DFT results

orthorhombic CSe₂ (carbon diselenide) (space group Pnma), under 4 GPa pressure
functional: rev-vdW-DF2
computed minimum vertical band gap: 1.449 eV